DFT results

compound; space group; functional; resistivity at 300 K [μΩ cm]
Ti2TaMo3; P3m1; DFT-PBEsol; 23.7